Computed values

Compound	Symmetry	Case	Theory	Remark	Result
luzonite Ga0.75Al0.25As	-	K(Ga), ordered phase of the alloy	r2SCAN with HSE06 band edges	such peaks were too low in GaN	luminescence peak if a centre of charge -2 captures a hole radiatively 0.67 eV
Zn4SeS3	P-43m	vanadium (V, which isn't a vacancy) on Zn's site, an ordered alloy	r2SCAN with HSE06 band edges	such peaks were too low in GaN; this method missed its lab check on levels	luminescence peak if a centre of charge 0 captures a hole radiatively 1.30 eV
ordered In0.25Al0.75As	P-43m, no. 215	Au(In), ordered phase of the alloy	r2SCAN with HSE06 band edges	such peaks were too low in GaN	luminescence peak if a centre of charge -2 captures a hole radiatively 1.04 eV
stibnite Sb2S3	Pnma	Au on Sb's site, on the 4c site with 6 S neighbours at a mean 2.84 Å	r2SCAN+rVV10 with HSE06 band edges	such peaks were too low in GaN	E_em (radiative e⁻ capture, initial charge 0) 0.61 eV
InAl3P4	P-43m	Ce on Al's site, an ordered alloy	r2SCAN with HSE06 band edges	such peaks were too low in GaN; not checked against measurements	E_em (radiative e⁻ capture, initial charge +1) 1.58 eV
cubic lanthanum sesquioxide	Ia-3, no. 206	Si(O)	r2SCAN with HSE06 band edges	an unsure finite-size correction; such peaks were too low in GaN	E_em (radiative e⁻ capture, initial charge +6) 1.82 eV
hafnon (hafnium(IV) silicate)	-	Ni(Si)	r2SCAN with HSE06 band edges	such peaks were too low in GaN; this method missed its lab check on levels	luminescence peak if a centre of charge -2 captures a hole radiatively 2.93 eV
HfZrO4	P21	K on Zr's site, an ordered alloy	r2SCAN with HSE06 band edges + a polaron self-interaction correction	such peaks were too low in GaN	E_em (radiative e⁻ capture, initial charge -2) 2.70 eV